Calculated properties

[r2SCAN] Nb2AuAl (I4/mmm): Vzz at the Nb nucleus = 1.08 ×10²¹ V/m², electric field gradient asymmetry η at the niobium nucleus = 0.00, magnitude of the Nb quadrupole coupling constant = 8.36 MHz, maximum niobium nuclear quadrupole resonance (NQR) frequency = 1.39 MHz, Vzz at the Al nucleus = -2.64 ×10²¹ V/m², electric field gradient asymmetry η at the aluminum nucleus = 0.00
[r2SCAN] KGe3SbO9 (P-6c2): volume per atom = 15 A^3/atom
[r2SCAN] SrCuSi3 (I4mm): maximum ρλ over the transport axes = 69.6 ×10⁻¹⁶ Ω m²
[r²SCAN+rVV10] C16H14CoN2O5 (P-1): energy above the ground-state hull = 154 meV/atom, cohesive energy = 5.20 eV/atom, density ρ = 1.75 g/cm³
[r²SCAN+rVV10] CaAgUSe4 (Imma): net spin moment = 0.0 μB/atom
[r2SCAN] BaGa(BO3)F2 (P6_3/m): in-plane (ab) electron effective mass = 0.50 m₀, electron effective mass along c = 0.51 m₀
[r2SCAN] LaScIr (Pnma): Fermi-level density of states = 0.94 per eV per atom
[HSE06] Na3Mn2USe6 (C2/m): theoretical band gap = 1.2 eV
[r2SCAN] Na4Mg3H10 (I4/mmm): in-plane (ab) electron effective mass = 0.39 m₀
[r2SCAN] CsPrP4O12 (P21): stiffness matrix element C44 = 34.0 GPa, stiffness matrix element C55 = 24.6 GPa, stiffness matrix element C66 = 27.4 GPa, stiffness matrix element C15 = 2.7 GPa, stiffness matrix element C25 = 8.5 GPa, stiffness matrix element C35 = -0.8 GPa
[r2SCAN] EuPd2 (Fd-3m): volume-normalized absorption cross section of a small nanosphere in water (400–700 nm) = 17 μm²/μm³, volume-normalized absorption cross section of a small nanosphere in water (700–1350 nm) = 4.4 μm²/μm³
[r²SCAN+rVV10] K2CdSnBr6 (R3): energy above the ground-state hull = 47 meV/atom, cohesive energy = 2.88 eV/atom, density ρ = 3.90 g/cm³, formation energy with SOC = -1.325 eV/atom
[r²SCAN+rVV10] NH4HS2O7 (P2_1/c): shortest H–O distance = 1.02 Å, shortest N–H distance = 1.02 Å, shortest S–O distance = 1.42 Å
[r²SCAN+rVV10 shifted to the HSE06 gap] Ag3ReCl7 (Cm): photon energy at which the direct absorption coefficient reaches 1 μm⁻¹ = 2.78 eV, theoretical onset–gap separation (E_onset − E_gap) = 0.14 eV, photon energy at which the direct absorption coefficient reaches 10 μm⁻¹ = 3.13 eV, coefficient of direct absorption for 589 nm light = 0.00 per μm, ideal PCE at 0.5 μm absorber thickness (direct transitions only) = 6.9 %
[r2SCAN] PrAg2Ge2 (I4/mmm): number of electrons in occupied 4p states per Ge atom = 3.1, occupied Ge 4p band centre relative to EF = -3.20 eV
[r2SCAN] Ag4TeS (C2/c): Fermi-level density of states = 0.009 per eV per atom
[r²SCAN with spin–orbit coupling] AuIn5Te8 (P-42m): spin-orbit split-off energy = 0.45 eV, valence-band spin splitting = 0.00 meV, valence-band spin-splitting strength αv = 0.14 eV Å, spin-orbit-induced spin splitting in the conduction band = 0.00 meV, conduction-band spin-splitting coefficient α = 0.37 eV Å
[r2SCAN] La2Co3Ge (R-3m): dNN(Co–Co) = 2.62 Å, shortest Co–Ge distance = 2.79 Å, shortest La–Co distance = 3.08 Å
[r2SCAN] Pd2Al13 (P-1): partial DOS of Pd 4d states at EF per eV and Pd atom = 0.21, partial DOS of Al 3p states at EF per eV and Al atom = 0.23
[r2SCAN] CaIr4In2Ge4 (I-42m): in-plane (ab) electron effective mass = 0.86 m₀, electron effective mass along c = 1.1 m₀
[r2SCAN] Sc7Sn3N2 (Cmmm): partial DOS of Sc 3d states at EF per eV and Sc atom = 0.86, partial DOS of Sn 5s states at EF per eV and Sn atom = 0.020, partial DOS of Sn 5p states at EF per eV and Sn atom = 0.12, partial DOS of N 2p states at EF per eV and N atom = 0.046
[r2SCAN] Fe6RhIr3 (P2_1/m): volume per atom = 13 A^3/atom
[r2SCAN] Ba5Nb5O14 (P2/m) (remark: metallic, and in good metals electrons carry most of the heat): Pugh's ductility index (B/G) = 1.77, longitudinal speed of sound = 6.48 km s⁻¹, S-wave velocity VS = 3.68 km s⁻¹, Debye velocity = 4.09 km s⁻¹, Debye temp. = 502 K, minimal lattice thermal conductivity (k_min) = 1.3 W/mK
[r2SCAN] Ca6Pd2Ag (Immm): maximum ρλ over the transport axes = 25.7 ×10⁻¹⁶ Ω m²
[r2SCAN] Nb3Mn (Immm): number of electrons in occupied 4d states per Nb atom = 4.3, occupied Nb 4d band centre relative to EF = -1.90 eV, number of electrons in occupied 3d states per Mn atom = 5.6, occupied Mn 3d band centre relative to EF = -2.39 eV
[r2SCAN] CsTlIrF6 (P312): in-plane (ab) electron effective mass = 18 m₀
[r2SCAN] ScMnRu2 (P4/mmm): bulk modulus B0 = 168 GPa
[r²SCAN+rVV10] Ba3Au (Cmcm): density of states at the Fermi level with spin-orbit coupling = 0.89 per eV per atom
[r²SCAN shifted to the HSE06 gap] Rb3Ag2ZnF9 (P-3m1): theoretical onset–gap separation (E_onset − E_gap) = 0.13 eV, photon energy at which the direct absorption coefficient reaches 10 μm⁻¹ = 0.73 eV, coefficient of direct absorption for 589 nm light = 31 per μm, ideal PCE at 0.5 μm absorber thickness (direct transitions only) = 8.3 %
[r²SCAN+rVV10] NaCl-type ThSb: reflectivity at 450 nm = 39 %, reflectivity at 550 nm = 30 %, reflectivity at 633 nm = 25 %, reflectivity at 650 nm = 24 %
[r²SCAN+rVV10] RbGa3S5 (P21/c): energy above the ground-state hull = 0.0 meV/atom, cohesive energy = 3.84 eV/atom, density ρ = 3.40 g/cm³
[r2SCAN] Sc2RhCuGa4 (Amm2): number of electrons in occupied 4s states per Ga atom = 1.1, occupied Ga 4s band centre relative to EF = -6.88 eV, number of electrons in occupied 4p states per Ga atom = 2.4, occupied Ga 4p band centre relative to EF = -3.23 eV